Calculated properties

ordered SrGe<sub>1.5</sub>Si<sub>0.5</sub> (Fmmm) by r2SCAN => wavelength at the reflectance minimum 520 nm, reflectance at the dip 40 %
Rh-Pt-Ga compound Rh<sub>2</sub>PtGa<sub>3</sub> (P-3m1) by r2SCAN => total spin moment M<sub>spin</sub> with spin–orbit coupling (SOC) 0.53 μB per formula unit
Sc<sub>5</sub>CAs<sub>2</sub> (Pbam) by r2SCAN => density of states at the Fermi level 0.57 per eV per atom
thallium holmium thulium sulfide (Tl<sub>4</sub>HoTm<sub>3</sub>S<sub>8</sub>) (R-3m) by r2SCAN+rVV10 => V/N 25.0 Å³/atom
Ga3PSe3 (Pmn21) by r2SCAN => conduction-band density-of-states effective mass 0.20 m_0, N<sub>c</sub> at 300 K 2.2e+18 cm⁻³, energy difference between the first and second conduction bands 0.37 eV, effective mass (holes) 0.87 m_0, hole DOS effective mass 1.8 m_0, effective density of states in the valence band at 300 K 5.8e+19 cm⁻³
sodium indium bromide (NaInBr<sub>3</sub>) (R3) by r2SCAN+rVV10 shifted to the HSE06 gap => calculated onset–gap separation (E<sub>onset</sub> − E<sub>gap</sub>) 0.21 eV, photon energy at which the direct absorption coefficient reaches 10 μm⁻¹ 2.71 eV, direct-transition absorption coefficient α(589 nm) 0.00 per μm, ideal solar cell efficiency for a 0.5 μm thick absorber with direct absorption only 6.8 %
La-Y-Ru-Zn compound LaYRu<sub>2</sub>Zn (Imm2) by r2SCAN => average interband ε₂ between 800 and 2500 nm 36
Mg-Zr-Zn-Al compound MgZrZnAl (Pmmm) by r2SCAN => N_4d(E<sub>F</sub>) of Zr in states/(eV·Zr atom) 0.96, N_3d(E<sub>F</sub>) of Zn in states/(eV·Zn atom) 0.010, N_3p(E<sub>F</sub>) of Al in states/(eV·Al atom) 0.16